[DFT (LDA)] Ga₂Se₂Te [R3m, #160]: density of states within about 0.2 eV of the Fermi energy = 0.288 states/eV per atom
[DFT-PBEsol] MgZn2S2Se [P3m1]: lowest zone-center optical phonon frequency (negative if imaginary) = 56.04 cm^-1, direction-averaged optical dielectric constant = 5.731, zero-frequency electronic refractive index (directional average) = 2.394